DFT results

Compound & Space group & Method & Result \\
\hline
CmSi2 & I41/amd & DFT-r2SCAN & lightness (L*) 79; CIELAB red-green coordinate a* 3; b* value 5; C* 6 \\
ZrTeS2 & P21/m & r2SCAN+rVV10 & minimum Te–S interatomic distance 2.48 Å; minimum Zr–S interatomic distance 2.62 Å \\
Ta2NbRh & Ama2 & DFT-r2SCAN & single-crystal elastic constant C11 456 GPa; single-crystal elastic constant C12 117 GPa; single-crystal elastic constant C13 117 GPa; single-crystal elastic constant C22 370 GPa; single-crystal elastic constant C23 203 GPa; single-crystal elastic constant C33 369 GPa \\
PuSF & P4/nmm & DFT-r2SCAN & average Bader charge of Pu 2.02 e; average Bader charge of S -1.20 e; average Bader charge of F -0.82 e \\
BaSr2Mg2 & Cmcm & DFT-r2SCAN & mean Bader basin volume V_Bader of Ba 38.7 Å^3; mean Bader basin volume V_Bader of Sr 36.0 Å^3; mean Bader basin volume V_Bader of Mg 51.8 Å^3 \\
BaCaBiI & R-3m & r2SCAN+rVV10 & volume per atom 43 Å³/atom \\
Ba6PdAg2N & P21/c & DFT-r2SCAN & average Bader charge of Ba 1.07 e; average Bader charge of Pd -1.51 e; average Bader charge of Ag -1.52 e; average Bader charge of N -1.87 e \\
Na2USiO6 & P42/m & DFT-r2SCAN & formation energy from the elements -2.9 eV per atom \\